DFT-r2SCAN predicts that monoclinic Li₂InAlS₂Se₂ (C2) has a lowest q = 0 optical phonon frequency ν_opt (minus sign if imaginary) of 81.63 cm-1. r2SCAN+D3(BJ) predicts that hexagonal W₂O₃ (ditungsten trioxide) (P6₃/mmc) has a lowest q = 0 optical phonon frequency ν_opt (minus sign if imaginary) of -378.8 cm-1. DFT-r2SCAN gives trigonal sodium calcium lanthanum bromide NaCaLaBr₆ (P3) a lowest q = 0 optical phonon frequency ν_opt (minus sign if imaginary) of 50.06 cm-1, an average electronic part of the relative permittivity of 3.816, a direction-averaged n(0) of 1.954 and a linear birefringence (e-ray index minus o-ray index) of 0.040. rVV10 predicts that trigonal PtSSe (P3m1) has a lowest q = 0 optical phonon frequency ν_opt (minus sign if imaginary) of 24.85 cm-1. DFT-r2SCAN predicts that trigonal Ga₄In₂PSb₅ (P3m1) ((112̄0) plane strained biaxially by -1.2%) has a lowest q = 0 optical phonon frequency ν_opt (minus sign if imaginary) of 25.96 cm-1. DFT-r2SCAN predicts that InAl3P3As (Pmm2) (+0.75% biaxial strain in the (001) plane) has a lowest q = 0 optical phonon frequency ν_opt (minus sign if imaginary) of 76.30 cm-1, an average electronic part of the relative permittivity of 8.070 and a direction-averaged n(0) of 2.841. optB88-vdW predicts that Sc3Te2Se (P-3m1) has a lowest q = 0 optical phonon frequency ν_opt (minus sign if imaginary) of 97.90 cm-1. PET-OMat-S (machine-learned potential) gives tetragonal Ti-Nb-Ru compound TiNb₂Ru₃ (P4/mmm) a lowest q = 0 optical phonon frequency ν_opt (minus sign if imaginary) of 37.14 cm-1. DFT-PBEsol gives monoclinic Sr-Ga-Al compound Sr₂Ga₃Al (Cm) a lowest q = 0 optical phonon frequency ν_opt (minus sign if imaginary) of 90.72 cm-1, an EPC constant λ of 0.199 and a mean free path le of conduction electrons at room temperature of 15.07 nm. DFT-PBEsol gives tetragonal strontium titanium antimonide SrTiSb (I4/mmm) ((110) plane strained biaxially by -0.5%) a lowest q = 0 optical phonon frequency ν_opt (minus sign if imaginary) of 81.10 cm-1. DFT-PBEsol predicts that orthorhombic Sr-Li-In-Pd compound SrLiIn₄Pd₂ (Immm) has a lowest q = 0 optical phonon frequency ν_opt (minus sign if imaginary) of 78.02 cm-1. HSEsol gives cubic nickel aluminum germanide NiAlGe (F4̄3m) a lowest q = 0 optical phonon frequency ν_opt (minus sign if imaginary) of 218.4 cm-1.